{"compound": "La2MgRh2", "space_group": "No. 71", "method": "r2SCAN meta-GGA", "Im ε_inter at ħω = 3 eV": 19, "Im ε_inter at ħω = 5 eV": 7.5}
{"compound": "FeAl6", "space_group": "No. 63", "method": "r2SCAN meta-GGA", "Im ε_inter at ħω = 0.5 eV": 68, "Im ε_inter at ħω = 0.75 eV": 37, "Im ε_inter at ħω = 1 eV": 34, "Im ε_inter at ħω = 1.25 eV": 38, "Im ε_inter at ħω = 1.5 eV": 46, "Im ε_inter at ħω = 2 eV": 39}
{"compound": "Mg2TiZn6", "space_group": "No. 191", "method": "r2SCAN meta-GGA", "Im ε_inter at ħω = 3 eV": 15, "Im ε_inter at ħω = 5 eV": 4.3}
{"compound": "Y5SnS4", "space_group": "I4/m", "method": "r2SCAN meta-GGA", "Im ε_inter at ħω = 0.5 eV": 38, "Im ε_inter at ħω = 0.75 eV": 15, "Im ε_inter at ħω = 1 eV": 6.1, "Im ε_inter at ħω = 1.25 eV": 3.2, "Im ε_inter at ħω = 1.5 eV": 2.5, "Im ε_inter at ħω = 2 eV": 5.2}
{"compound": "SrNi2In", "space_group": "No. 160", "method": "r2SCAN meta-GGA", "Im ε_inter at ħω = 3 eV": 10, "Im ε_inter at ħω = 5 eV": 4.5}
{"compound": "CuGaTiSe3", "space_group": "No. 63", "method": "r2SCAN meta-GGA", "Im ε_inter at ħω = 3 eV": 10, "Im ε_inter at ħω = 5 eV": 11}
{"compound": "Sr3Mg7Ge4", "space_group": "No. 12", "method": "r2SCAN meta-GGA", "Im ε_inter at ħω = 0.5 eV": 20, "Im ε_inter at ħω = 0.75 eV": 20, "Im ε_inter at ħω = 1 eV": 23, "Im ε_inter at ħω = 1.25 eV": 17, "Im ε_inter at ħω = 1.5 eV": 25, "Im ε_inter at ħω = 2 eV": 20}
{"compound": "La2Zn", "space_group": "No. 62", "method": "r2SCAN meta-GGA", "Im ε_inter at ħω = 3 eV": 8.3, "Im ε_inter at ħω = 5 eV": 5.2}
{"compound": "Nb5Ru6Al", "space_group": "No. 71", "method": "r2SCAN meta-GGA", "Im ε_inter at ħω = 0.5 eV": 63, "Im ε_inter at ħω = 0.75 eV": 43, "Im ε_inter at ħω = 1 eV": 33, "Im ε_inter at ħω = 1.25 eV": 32, "Im ε_inter at ħω = 1.5 eV": 31, "Im ε_inter at ħω = 2 eV": 33}
{"compound": "SrAgAs", "space_group": "No. 109", "method": "r2SCAN+rVV10", "Im ε_inter at ħω = 3 eV": 9.6, "Im ε_inter at ħω = 5 eV": 7.0}
{"compound": "Sr4Pd3Bi8", "space_group": "P-4m2", "method": "r2SCAN+rVV10", "Im ε_inter at ħω = 0.5 eV": 78, "Im ε_inter at ħω = 0.75 eV": 40, "Im ε_inter at ħω = 1 eV": 20, "Im ε_inter at ħω = 1.25 eV": 14, "Im ε_inter at ħω = 1.5 eV": 10, "Im ε_inter at ħω = 2 eV": 6.3}
{"compound": "Sc5Ni4Rh", "space_group": "No. 123", "method": "r2SCAN meta-GGA", "Im ε_inter at ħω = 3 eV": 11, "Im ε_inter at ħω = 5 eV": 12}
{"compound": "Ni2HfSn", "space_group": "No. 194", "method": "r2SCAN meta-GGA", "Im ε_inter at ħω = 0.5 eV": 13, "Im ε_inter at ħω = 0.75 eV": 20, "Im ε_inter at ħω = 1 eV": 40, "Im ε_inter at ħω = 1.25 eV": 25, "Im ε_inter at ħω = 1.5 eV": 16, "Im ε_inter at ħω = 2 eV": 15}
{"compound": "Sc2RhZn", "space_group": "No. 51", "method": "r2SCAN meta-GGA", "Im ε_inter at ħω = 3 eV": 9.7, "Im ε_inter at ħω = 5 eV": 10}
{"compound": "Ca2PtGa2", "space_group": "C2/m", "method": "r2SCAN meta-GGA", "Im ε_inter at ħω = 3 eV": 8.8, "Im ε_inter at ħω = 5 eV": 5.9}
{"compound": "Cu6Au5Ga", "space_group": "No. 65", "method": "r2SCAN meta-GGA", "Im ε_inter at ħω = 0.5 eV": 89, "Im ε_inter at ħω = 0.75 eV": 35, "Im ε_inter at ħω = 1 eV": 17, "Im ε_inter at ħω = 1.25 eV": 7.9, "Im ε_inter at ħω = 1.5 eV": 4.7, "Im ε_inter at ħω = 2 eV": 5.3}
{"compound": "Y6Pd13Al4", "space_group": "No. 229", "method": "r2SCAN meta-GGA", "Im ε_inter at ħω = 3 eV": 13, "Im ε_inter at ħω = 5 eV": 6.2}
{"compound": "MoFePt2", "space_group": "No. 139", "method": "r2SCAN meta-GGA", "Im ε_inter at ħω = 3 eV": 26, "Im ε_inter at ħω = 5 eV": 8.2}
{"compound": "Ba3Au4", "space_group": "No. 71", "method": "r2SCAN meta-GGA", "Im ε_inter at ħω = 0.5 eV": 28, "Im ε_inter at ħω = 0.75 eV": 14, "Im ε_inter at ħω = 1 eV": 13, "Im ε_inter at ħω = 1.25 eV": 16, "Im ε_inter at ħω = 1.5 eV": 19, "Im ε_inter at ħω = 2 eV": 9.4}
{"compound": "ScMg2Pt3", "space_group": "P4/mmm", "method": "r2SCAN meta-GGA", "Im ε_inter at ħω = 0.5 eV": 55, "Im ε_inter at ħω = 0.75 eV": 42, "Im ε_inter at ħω = 1 eV": 26, "Im ε_inter at ħω = 1.25 eV": 23, "Im ε_inter at ħω = 1.5 eV": 26, "Im ε_inter at ħω = 2 eV": 15}
{"compound": "PtAlO2", "space_group": "P63/mmc", "method": "r2SCAN meta-GGA", "Im ε_inter at ħω = 0.5 eV": 14, "Im ε_inter at ħω = 0.75 eV": 9.7, "Im ε_inter at ħω = 1 eV": 6.8, "Im ε_inter at ħω = 1.25 eV": 4.9, "Im ε_inter at ħω = 1.5 eV": 4.0, "Im ε_inter at ħω = 2 eV": 3.2}
{"compound": "SrZn2Ga3", "space_group": "No. 191", "method": "r2SCAN meta-GGA", "Im ε_inter at ħω = 0.5 eV": 83, "Im ε_inter at ħω = 0.75 eV": 46, "Im ε_inter at ħω = 1 eV": 35, "Im ε_inter at ħω = 1.25 eV": 27, "Im ε_inter at ħω = 1.5 eV": 25, "Im ε_inter at ħω = 2 eV": 20}
{"compound": "Sr2AgAl4Si3", "space_group": "No. 115", "method": "r2SCAN meta-GGA", "Im ε_inter at ħω = 3 eV": 17, "Im ε_inter at ħω = 5 eV": 6.1}
{"compound": "Sc2S", "space_group": "P63/mmc", "method": "r2SCAN meta-GGA", "Im ε_inter at ħω = 0.5 eV": 8.6, "Im ε_inter at ħω = 0.75 eV": 9.1, "Im ε_inter at ħω = 1 eV": 18, "Im ε_inter at ħω = 1.25 eV": 18, "Im ε_inter at ħω = 1.5 eV": 16, "Im ε_inter at ħω = 2 eV": 11}